Computed values

A surface F atom (bonded to 2 Hf; 0.3 Å below the adsorbate-free surface's top heavy atom; one of 2 alike) beside intact adsorbed AlCl3 on fluorinated monoclinic HfO2(-111), with 18.3 F per nm² (coverage 0.76 per nm²) was studied in r2SCAN on r2SCAN+rVV10 geometries (remark: the surface is metastable, as it has a lower form; a bond of the surface opens), where its ground-state QTAIM charge of F equals -0.72 e, its QTAIM charge of F in the presence of the core hole, including the hole's charge equals 0.00 e and its range (max − min) of F 1s shifts over like atoms in the initial-state approximation equals 0.24 eV.
Within r2SCAN on r2SCAN+rVV10 geometries, an F atom (bonded to B) of intact adsorbed BF3 on bare cubic TaN(100), distorted (coverage 0.65 per nm²) (remark: the thin slab distorts; the surface is metastable, as it has a lower form) is found to have a ground-state QTAIM charge of F of -0.84 e, a QTAIM charge of F in the presence of the core hole, including the hole's charge of -0.04 e and an adsorbate Bader electron gain in the core-hole state (overstates charge transfer) of 0.27.
An F atom (bonded to Si of the surface) of reacted BF3 (split into BF2 (on N and Si) and F (on Si)) on pristine β-Si3N4(0001) (surface concentration Γ = 0.67 nm⁻²) was studied in r2SCAN on r2SCAN+rVV10 geometries (remark: the surface is metastable, as it has a lower form; other products may be lower), where its ground-state QTAIM charge of F equals -0.84 e, its QTAIM charge of F in the presence of the core hole, including the hole's charge equals -0.02 e and its adsorbate Bader electron gain in the core-hole state (overstates charge transfer) equals 0.17.
Within r2SCAN on r2SCAN+rVV10 geometries, an F atom (in F4Mo; bonded to Mo, and to Al of the surface; F-Mo 2.24 Å, F-surface Al 1.78 Å) of reacted MoF6 (split into F4Mo (on Al and N) and 2 × F (on Al)) on clean (10-10) surface of AlN (surface concentration Γ = 1.08 nm⁻²) (remark: other products may be lower) is found to have a ground-state QTAIM charge of F of -0.81 e, a QTAIM charge of F in the presence of the core hole, including the hole's charge of -0.04 e and an adsorbate Bader electron gain in the core-hole state (overstates charge transfer) of 0.27.
Within r2SCAN on r2SCAN+rVV10 geometries, an F atom (in F4Mo; bonded to Mo, and to Ti of the surface) of reacted MoF6 (split into F4MoO (with O from the slab, on O and Ti) and 2 × F (on Ti)) on bare (110) surface of rutile TiO2 (surface concentration Γ = 0.87 nm⁻²) (remark: other products may be lower) is found to have a ground-state QTAIM charge of F of -0.69 e, a QTAIM charge of F in the presence of the core hole, including the hole's charge of 0.00 e and an adsorbate Bader electron gain in the core-hole state (overstates charge transfer) of 0.28.
Within r2SCAN on r2SCAN+rVV10 geometries, an F atom (in C5HF6O2; bonded to C; one of 6 alike) of reacted hexafluoroacetylacetone (enol) (split into C5HF6O2 (on Cu) and H (on O)) on clean (111) surface of Cu2O (surface concentration Γ = 0.81 nm⁻²) (remark: another termination may be more stable; the surface is metastable, as it has a lower form; includes a rearrangement of the slab; other products may be lower; less sure, as electrons probably drifted into a level that the hole pulls down) is found to have a QTAIM charge of F in the presence of the core hole, including the hole's charge of 0.07 e and an adsorbate Bader electron gain in the core-hole state (overstates charge transfer) of 0.25.